Computed values

Cs6 Cu2 O1 S1 (P-3m1) / GGA-PBEsol (remark: doubtful: the cell and its end members may not have kept one structure) / mixing energy relative to Cs3CuO and Cs3CuS in the P63/mmc structure -6.293 meV per atom